| Compound | Space group | Case | Functional | Remark | Substitution energy E_sub [eV] |
|---|---|---|---|---|---|
| orthorhombic BaPtAuAs2 | Cmme | Sr_Ba, 1-in-6 replacement | vdW-DF-cx | doubtful: it includes the strain energy of another functional's geometry | 0.3 |
| monoclinic ordered BeGeP0.5As1.5 | C2 | B_Ge, 1-in-8 replacement | DFT-PBEsol | doubtful | 0.9 |
| hexagonal Co2Al5 | P6_3/mmc | Pb_Co (12-fold site), 1-in-8 replacement | DFT (LDA) | doubtful: it includes the strain energy of another functional's geometry | 5.1 |
| monoclinic BaCuSi2P3 | P2_1/m | Al_Si, 1-in-8 replacement | hybrid DFT (HSE06) | - | 0.3 |
| orthorhombic Ti4GeN2 | Cmcm | Pb_Ti (14-fold site), 1-in-24 replacement | DFT (r2SCAN) | - | 5.1 |
| tetragonal W3B2 | P4/mbm | C_B, 1-in-12 replacement | SG4 | - | 2.2 |
| TaSnSe2 | P-6m2 | Sb substituting for Sn, 1 in 9 | DFT (r2SCAN) | doubtful | 0.2 |
| orthorhombic trilead tetraoxide | Pbam | Ge_Pb (site 2 of 2), 1-in-12 replacement | DFT (r2SCAN) | - | 0.3 |
| hexagonal K2AgCuTe2 | P-6m2 | Ba_K, 1-in-8 replacement | PET-MAD-S 1.6 (machine-learned potential) | - | -1.1 |
| monoclinic Ca6Mg5Al | C2/m | Sn_Mg (site 1 of 3), 1-in-10 replacement | DFT (LDA) | doubtful: it includes the strain energy of another functional's geometry | -1.6 |
| Cs2TeO3 | P3 | Sb substituting for Te, 1 in 6 | DFT-PBEsol | - | 0.8 |
| tetragonal Y2BiO2 | I4/mmm | Ga_Bi, 1-in-5 replacement | DFT-PBEsol | - | 1.5 |
| tetragonal tribarium silicate | I4/mcm | Nb_Si, 1-in-4 replacement | DFT (LDA) | doubtful: it includes the strain energy of another functional's geometry | 3.7 |
| monoclinic ordered Hf0.25Ti0.75Ge0.5Si1.5 | C2 | As_Ge (10-fold site), 1-in-6 replacement | hybrid DFT (HSE06) | doubtful: it includes the strain energy of another functional's geometry | -0.5 |
| hexagonal Ti6Ga2C | P-62m | Ta_Ti (14-fold site), 1-in-18 replacement | DFT (LDA) | doubtful: it includes the strain energy of another functional's geometry | 0.3 |
| monoclinic Ta2PdS6 | C2/m | C_S (site 3 of 3), 1-in-18 replacement | r2SCAN-L | doubtful: it includes the strain energy of another functional's geometry | 3.9 |